Relaxed structures from a DFT study of IrO2 (P42/mnm); rutile-type structure, in shear on (001) along [010]

They can include metastable forms, forms that only their symmetry keeps from distorting, and reference structures, such as a clean host or a free molecule. Many lattices were held, and may come from another functional.

The crystal (IrO2), relaxed in r2SCAN with its shear strain held at 1.4% and its other strains free:
{"group": "P2_1/c", "cell": {"a": 3.161, "b": 4.489, "c": 5.453, "beta": 124.63}, "sites": [["Ir", "2d", 0.5, 0, 0.5], ["O", "4e", 0.189, 0.6914, 0.1915]]}

The crystal (IrO2), relaxed in r2SCAN with its shear strain held at 3.5% and its other strains free:
{"group": "P2_1/c", "cell": {"a": 3.162, "b": 4.495, "c": 5.393, "beta": 123.87}, "sites": [["Ir", "2a", 0, 0, 0], ["O", "4e", 0.3142, 0.1909, 0.808]]}

The crystal (IrO2), relaxed in r2SCAN with its shear strain held at 7% and its other strains free:
{"group": "P2_1/c", "cell": {"a": 3.166, "b": 4.518, "c": 5.282, "beta": 122.72}, "sites": [["Ir", "2d", 0.5, 0, 0.5], ["O", "4e", 0.1817, 0.689, 0.1942]]}

The crystal (IrO2), relaxed in r2SCAN with its shear strain held at 10.5% and its other strains free:
{"group": "P2_1/c", "cell": {"a": 3.173, "b": 4.551, "c": 5.161, "beta": 121.69}, "sites": [["Ir", "2d", 0.5, 0, 0.5], ["O", "4e", 0.179, 0.6855, 0.1981]]}

The crystal (IrO2), relaxed in r2SCAN with its shear strain held at 14% and its other strains free:
{"group": "P2_1/c", "cell": {"a": 3.183, "b": 4.595, "c": 5.027, "beta": 120.83}, "sites": [["Ir", "2d", 0.5, 0, 0.5], ["O", "4e", 0.1782, 0.6803, 0.2043]]}

The crystal (IrO2), relaxed in r2SCAN with its shear strain held at 17.5% and its other strains free:
{"group": "P2_1/c", "cell": {"a": 3.194, "b": 4.641, "c": 4.887, "beta": 120.1}, "sites": [["Ir", "2a", 0, 0, 0], ["O", "4e", 0.321, 0.1738, 0.7873]]}

The crystal (IrO2), relaxed in r2SCAN with its shear strain held at 21% and its other strains free:
{"group": "P2_1/c", "cell": {"a": 3.209, "b": 4.681, "c": 4.748, "beta": 119.46}, "sites": [["Ir", "2b", 0.5, 0, 0], ["O", "4e", 0.1802, 0.6673, 0.7217]]}

The crystal (IrO2), relaxed in r2SCAN with its shear strain held at 24.5% and its other strains free:
{"group": "P2_1/c", "cell": {"a": 3.229, "b": 4.715, "c": 4.614, "beta": 118.91}, "sites": [["Ir", "2d", 0.5, 0, 0.5], ["O", "4e", 0.1807, 0.6615, 0.2303]]}

The crystal (IrO2), relaxed in r2SCAN with its shear strain held at 28% and its other strains free:
{"group": "P2_1/c", "cell": {"a": 3.251, "b": 4.746, "c": 4.482, "beta": 118.47}, "sites": [["Ir", "2d", 0.5, 0, 0.5], ["O", "4e", 0.1811, 0.6556, 0.2389]]}

The crystal (IrO2), relaxed in r2SCAN with its shear strain held at 31.5% and its other strains free:
{"group": "P2_1/c", "cell": {"a": 3.276, "b": 4.776, "c": 4.355, "beta": 118.08}, "sites": [["Ir", "2a", 0, 0, 0], ["O", "4e", 0.3195, 0.1504, 0.7532]]}

The crystal (IrO2), relaxed in r2SCAN with its shear strain held at 38.5% and its other strains free:
{"group": "P2_1/c", "cell": {"a": 3.272, "b": 4.978, "c": 4.001, "beta": 117.54}, "sites": [["Ir", "2d", 0.5, 0, 0.5], ["O", "4e", 0.1753, 0.6349, 0.2787]]}

The crystal (IrO2), relaxed in r2SCAN with its shear strain held at 36.75% and its other strains free:
{"group": "P2_1/c", "cell": {"a": 3.288, "b": 4.883, "c": 4.119, "beta": 117.64}, "sites": [["Ir", "2a", 0, 0, 0], ["O", "4e", 0.3233, 0.1403, 0.735]]}

The crystal (IrO2), relaxed in r2SCAN with its shear strain held at 35.88% and its other strains free:
{"group": "P2_1/c", "cell": {"a": 3.298, "b": 4.836, "c": 4.178, "beta": 117.71}, "sites": [["Ir", "2d", 0.5, 0, 0.5], ["O", "4e", 0.1781, 0.6429, 0.2593]]}

The crystal (IrO2), relaxed in r2SCAN with its shear strain held at 35% and its other strains free:
{"group": "P2_1/c", "cell": {"a": 3.296, "b": 4.818, "c": 4.218, "beta": 117.78}, "sites": [["Ir", "2b", 0.5, 0, 0], ["O", "4e", 0.1789, 0.6448, 0.7563]]}

The crystal (IrO2), relaxed in PBEsol with its shear strain held at 1.4% and its other strains free:
{"group": "P2_1/c", "cell": {"a": 3.154, "b": 4.474, "c": 5.436, "beta": 124.66}, "sites": [["Ir", "2d", 0.5, 0, 0.5], ["O", "4e", 0.1887, 0.6912, 0.1913]]}

The crystal (IrO2), relaxed in PBEsol with its shear strain held at 3.5% and its other strains free:
{"group": "P2_1/c", "cell": {"a": 3.155, "b": 4.481, "c": 5.375, "beta": 123.91}, "sites": [["Ir", "2a", 0, 0, 0], ["O", "4e", 0.3145, 0.1907, 0.8082]]}

The crystal (IrO2), relaxed in PBEsol with its shear strain held at 7% and its other strains free:
{"group": "P2_1/c", "cell": {"a": 3.159, "b": 4.503, "c": 5.265, "beta": 122.77}, "sites": [["Ir", "2b", 0.5, 0, 0], ["O", "4e", 0.181, 0.6888, 0.6939]]}

The crystal (IrO2), relaxed in PBEsol with its shear strain held at 10.5% and its other strains free:
{"group": "P2_1/c", "cell": {"a": 3.166, "b": 4.538, "c": 5.142, "beta": 121.76}, "sites": [["Ir", "2a", 0, 0, 0], ["O", "4e", 0.3221, 0.1856, 0.8025]]}

The crystal (IrO2), relaxed in PBEsol with its shear strain held at 14% and its other strains free:
{"group": "P2_1/c", "cell": {"a": 3.176, "b": 4.582, "c": 5.007, "beta": 120.93}, "sites": [["Ir", "2a", 0, 0, 0], ["O", "4e", 0.3232, 0.1805, 0.7965]]}

The crystal (IrO2), relaxed in PBEsol with its shear strain held at 17.5% and its other strains free:
{"group": "P2_1/c", "cell": {"a": 3.188, "b": 4.629, "c": 4.865, "beta": 120.22}, "sites": [["Ir", "2b", 0.5, 0, 0], ["O", "4e", 0.1777, 0.6738, 0.7121]]}

The crystal (IrO2), relaxed in PBEsol with its shear strain held at 21% and its other strains free:
{"group": "P2_1/c", "cell": {"a": 3.203, "b": 4.674, "c": 4.72, "beta": 119.67}, "sites": [["Ir", "2b", 0.5, 0, 0], ["O", "4e", 0.1795, 0.6665, 0.722]]}

The crystal (IrO2), relaxed in PBEsol with its shear strain held at 24.5% and its other strains free:
{"group": "P2_1/c", "cell": {"a": 3.222, "b": 4.706, "c": 4.585, "beta": 119.15}, "sites": [["Ir", "2d", 0.5, 0, 0.5], ["O", "4e", 0.1803, 0.6605, 0.231]]}

The crystal (IrO2), relaxed in PBEsol with its shear strain held at 28% and its other strains free:
{"group": "P2_1/c", "cell": {"a": 3.245, "b": 4.735, "c": 4.454, "beta": 118.72}, "sites": [["Ir", "2b", 0.5, 0, 0], ["O", "4e", 0.1806, 0.6547, 0.7398]]}

The crystal (IrO2), relaxed in PBEsol with its shear strain held at 31.5% and its other strains free:
{"group": "P2_1/c", "cell": {"a": 3.268, "b": 4.761, "c": 4.328, "beta": 118.31}, "sites": [["Ir", "2a", 0, 0, 0], ["O", "4e", 0.32, 0.1493, 0.7518]]}

The crystal (IrO2), relaxed in PBEsol with its shear strain held at 38.5% and its other strains free:
{"group": "P2_1/c", "cell": {"a": 3.263, "b": 4.936, "c": 3.991, "beta": 117.51}, "sites": [["Ir", "2c", 0, 0, 0.5], ["O", "4e", 0.3264, 0.1337, 0.2207]]}

The crystal (IrO2), relaxed in PBEsol with its shear strain held at 36.75% and its other strains free:
{"group": "P2_1/c", "cell": {"a": 3.269, "b": 4.869, "c": 4.085, "beta": 117.66}, "sites": [["Ir", "2d", 0.5, 0, 0.5], ["O", "4e", 0.1751, 0.6377, 0.2694]]}

The crystal (IrO2), relaxed in PBEsol with its shear strain held at 35.88% and its other strains free:
{"group": "P2_1/c", "cell": {"a": 3.286, "b": 4.817, "c": 4.153, "beta": 117.83}, "sites": [["Ir", "2c", 0, 0, 0.5], ["O", "4e", 0.3227, 0.1412, 0.2382]]}

The crystal (IrO2), relaxed in PBEsol with its shear strain held at 33.95% and its other strains free:
{"group": "P2_1/c", "cell": {"a": 3.281, "b": 4.786, "c": 4.236, "beta": 118.03}, "sites": [["Ir", "2b", 0.5, 0, 0], ["O", "4e", 0.1789, 0.6451, 0.755]]}

The crystal (IrO2), relaxed in PBEsol with its shear strain held at 35% and its other strains free:
{"group": "P2_1/c", "cell": {"a": 3.284, "b": 4.797, "c": 4.194, "beta": 117.88}, "sites": [["Ir", "2d", 0.5, 0, 0.5], ["O", "4e", 0.178, 0.6431, 0.2585]]}

The crystal (IrO2), relaxed in RPBE with its shear strain held at 1.4% and its other strains free:
{"group": "P2_1/c", "cell": {"a": 3.192, "b": 4.568, "c": 5.535, "beta": 124.41}, "sites": [["Ir", "2a", 0, 0, 0], ["O", "4e", 0.3104, 0.1918, 0.8081]]}

The crystal (IrO2), relaxed in RPBE with its shear strain held at 3.5% and its other strains free:
{"group": "P2_1/c", "cell": {"a": 3.193, "b": 4.572, "c": 5.475, "beta": 123.65}, "sites": [["Ir", "2a", 0, 0, 0], ["O", "4e", 0.3134, 0.1915, 0.8077]]}

The crystal (IrO2), relaxed in RPBE with its shear strain held at 7% and its other strains free:
{"group": "P2_1/c", "cell": {"a": 3.198, "b": 4.588, "c": 5.37, "beta": 122.45}, "sites": [["Ir", "2b", 0.5, 0, 0], ["O", "4e", 0.1825, 0.69, 0.6939]]}

The crystal (IrO2), relaxed in RPBE with its shear strain held at 10.5% and its other strains free:
{"group": "P2_1/c", "cell": {"a": 3.206, "b": 4.613, "c": 5.256, "beta": 121.35}, "sites": [["Ir", "2a", 0, 0, 0], ["O", "4e", 0.3205, 0.1875, 0.8033]]}

The crystal (IrO2), relaxed in RPBE with its shear strain held at 14% and its other strains free:
{"group": "P2_1/c", "cell": {"a": 3.218, "b": 4.647, "c": 5.133, "beta": 120.4}, "sites": [["Ir", "2a", 0, 0, 0], ["O", "4e", 0.3219, 0.1836, 0.7987]]}

The crystal (IrO2), relaxed in RPBE with its shear strain held at 17.5% and its other strains free:
{"group": "P2_1/c", "cell": {"a": 3.233, "b": 4.69, "c": 5.0, "beta": 119.6}, "sites": [["Ir", "2a", 0, 0, 0], ["O", "4e", 0.3212, 0.1777, 0.7917]]}

The crystal (IrO2), relaxed in RPBE with its shear strain held at 21% and its other strains free:
{"group": "P2_1/c", "cell": {"a": 3.251, "b": 4.724, "c": 4.87, "beta": 118.89}, "sites": [["Ir", "2b", 0.5, 0, 0], ["O", "4e", 0.1809, 0.671, 0.7173]]}

The crystal (IrO2), relaxed in RPBE with its shear strain held at 24.5% and its other strains free:
{"group": "P2_1/c", "cell": {"a": 3.274, "b": 4.756, "c": 4.74, "beta": 118.3}, "sites": [["Ir", "2a", 0, 0, 0], ["O", "4e", 0.3178, 0.1652, 0.7745]]}

The crystal (IrO2), relaxed in RPBE with its shear strain held at 28% and its other strains free:
{"group": "P2_1/c", "cell": {"a": 3.301, "b": 4.79, "c": 4.608, "beta": 117.89}, "sites": [["Ir", "2a", 0, 0, 0], ["O", "4e", 0.3157, 0.1588, 0.7655]]}

The crystal (IrO2), relaxed in RPBE with its shear strain held at 31.5% and its other strains free:
{"group": "P2_1/c", "cell": {"a": 3.334, "b": 4.816, "c": 4.486, "beta": 117.56}, "sites": [["Ir", "2a", 0, 0, 0], ["O", "4e", 0.3144, 0.1535, 0.7574]]}

The crystal (IrO2), relaxed in RPBE with its shear strain held at 35% and its other strains free:
{"group": "P2_1/c", "cell": {"a": 3.367, "b": 4.844, "c": 4.37, "beta": 117.25}, "sites": [["Ir", "2b", 0.5, 0, 0], ["O", "4e", 0.187, 0.6484, 0.7505]]}

The crystal (IrO2), relaxed in RPBE with its shear strain held at 38.5% and its other strains free:
{"group": "P2_1/c", "cell": {"a": 3.344, "b": 4.994, "c": 4.14, "beta": 117.14}, "sites": [["Ir", "2a", 0, 0, 0], ["O", "4e", 0.3208, 0.1383, 0.7326]]}

The crystal (IrO2), relaxed in RPBE with its shear strain held at 36.75% and its other strains free:
{"group": "P2_1/c", "cell": {"a": 3.383, "b": 4.864, "c": 4.308, "beta": 117.14}, "sites": [["Ir", "2a", 0, 0, 0], ["O", "4e", 0.3129, 0.1458, 0.7454]]}

The crystal (IrO2), relaxed in RPBE with its shear strain held at 37.62% and its other strains free:
{"group": "P2_1/c", "cell": {"a": 3.383, "b": 4.883, "c": 4.264, "beta": 117.1}, "sites": [["Ir", "2c", 0, 0, 0.5], ["O", "4e", 0.3142, 0.1439, 0.2424]]}
